DFT results

Q: What does r²SCAN give for Ac1 Ag1 O1 Se1 (P4/nmm, tetragonal) (+1.5% biaxial strain in the (110) plane)?
A: The strain energy E_s is 3.398 meV atom⁻¹ and the mean in-plane stress σ_∥ (positive = tensile) is 1.664 GPa.

Q: What does PET-OMat-S (machine-learned potential) give for In1 Pt5 (P-62m, hexagonal) (-0.8% biaxial strain in the (0001) plane)?
A: The strain energy E_s is 1.757 meV atom⁻¹ and the mean in-plane stress σ_∥ (positive = tensile) is -2.195 GPa.